| Crystal | Space group | Case | Theory | Calculated widest gap near the Fermi level [eV] | Calculated gap between filled and empty levels [eV] |
|---|---|---|---|---|---|
| triclinic ordered In0.75Ga0.25Se | P1 | neutral gallium vacancy (site 1 of 2), 32-atom simulation cell | LDA | 0.405 | 0.000 |